1. rhombohedral ordered AlP0.5As0.5 (space group R-3m): PET-OMat-S (machine-learned potential) VRH shear modulus G 38.34 GPa, Young's modulus (Voigt–Reuss–Hill average) 96.32 GPa, elastic modulus C11 122.9 GPa, elastic modulus C12 42.16 GPa, elastic modulus C13 30.23 GPa, elastic modulus C33 141.7 GPa
2. rutile GeO2 (space group P42/mnm), +4.5% shear strain between [001] and [100]: rigid-ion Morse (force field) lowest zone-centre optic mode frequency (negative when imaginary) 207.2 cm-1